First-principles data

With vdW-DF-cx, we obtain for Ga$_5$N$_3$As$_2$ in R3m (at 7.5 gigapascals) a volume per atom of 15.0 A^3/atom.